When SiCl₂F₂(a) → SiClF₂(a) + Cl(a) on NiSi(111)-Ni/Si is calculated with r²SCAN+rVV10//rev-vdW-DF2 (remark: not checked against measurements), the reaction energy for separately adsorbed reactants and products is -1.51 eV.
We ran PBEsol Born charges on the cell's unreacted Ge-H bonds (9, held in place) around the step GeH3* → GeH* + H2(g) (at two bonded surface atoms (Ge-GeH3 and Ge-H)) on otherwise H-terminated Ge(110) (cell area 1.4 nm²) (remark: not checked against measurements; rough, from few k-points) and found that its summed IR stretch intensity (before the step, E ⊥ surface) is 114 km/mol.
When the reaction N-H* + Ru(tmm)(CO)3 → N-Ru(CO)3(tmm·H)* (Ru(tmm)(CO)3 = tricarbonyl(trimethylenemethane)ruthenium) on amorphous Si₃N₄ with surface densities of 4.3 NH₂ and 4.3 NH per nm² (1.16 nm² supercell) is calculated with rev-vdW-DF2//r²SCAN+rVV10 (remark: r2SCAN+rVV10 missed its lab check on barriers; its edge-sharing tetrahedra may be unusually reactive; one patch of a glass that a learned potential made; the reference surface relaxed to a lower form; the saddle may be that of another motion; the slab has a lower form), the transition-state energy relative to the separated reactants is 0.39 eV.
We ran DD-PBE0 + transition-state theory with r²SCAN prefactors on V_O in amorphous In-Ga-O (In:Ga = 2:1 at. ratio) (180-atom model no. 2) (remark: a learned potential made the glass; not checked against measurements; the highest saddle's energy is only estimated) and found that its effective activation energy of defect diffusion, charge state +2, 100 to 400 °C is 1.28 eV and its common logarithm of the pre-exponential diffusion constant D₀ in cm² s⁻¹, charge state +2, 100 to 400 °C is -1.1.